Task: estimate the DFT-r2SCAN result for a Ga atom (bonded to 5 O; 3.77 Å from the defect) at interstitial H (charge -1; as H on metal; nearest metals In at 1.9 Å, In at 2.0 Å, Zn at 2.2 Å, Ga at 3.2 Å and Zn at 3.3 Å) in a-InGaZnO4 at a low density of 5.53 g/cm³ (remark: such values missed their lab check; a learned potential made the glass; usually not the lowest form at this charge).
Answer: quadrupole coupling C_Q of ⁷¹Ga -21.6 MHz and field-gradient asymmetry η 0.55